{"formula": "Ti", "sg": "P63/mmc", "case": "Cl trapped at a vacancy, vacancies in equilibrium, under 1 bar of Cl2, if no compound forms", "xc": "r²SCAN+rVV10 on rescaled r²SCAN geometries", "remark": "not checked against measurements", "log10 of the solubility in Cl atoms per host atom (100 °C)": -9.9, "log10 of the solubility in Cl atoms per host atom (400 °C)": -7.1, "log10 of the solubility in Cl atoms per host atom (800 °C)": -5.8}
{"formula": "interstitial F in the Rh(111) subsurface", "case": "fluorine overlayer of 5.3 atoms/nm² (3 per cell), most loosely bound atom at its most stable interstitial site 2.15–4.3 Å deep, others left adsorbed", "xc": "BEEF-vdW on rescaled rev-vdW-DF2 geometries", "remark": "the same calculation in rev-vdW-DF2 missed its lab check on pure metals; a host atom moved far off its site; metastable, as a structure with a displaced host atom lies lower", "energy relative to F on the surface [eV]": 4.36}
{"formula": "HBr-covered tetragonal SrTiO3(001), TiO2-terminated, at 2.5 HBr per nm², starting from the bare surface", "case": "lateral cell area of 1.21 nm²", "xc": "r²SCAN+rVV10", "remark": "a rebuilt layer, which a real surface needn't reach", "number of broken back bonds in the cell": 4}
{"formula": "Si(111)-2×2 with adatoms plus rest atoms, clean", "case": "surface Si atom (bonded to 3 Si, and to C of the adsorbate; 1.0 Å below the adsorbate-free surface's top heavy atom) beside intact adsorbed acetylacetone (enol), at a coverage of 0.65/nm²", "xc": "r²SCAN on r²SCAN+rVV10 geometries", "remark": "the real surface's full reconstruction is left out; at best metastable, as a reacted form is lower", "Bader charge of Si (ground state) [e]": 0.78, "Bader charge of Si (with the core hole, counting its charge) [e]": -0.94}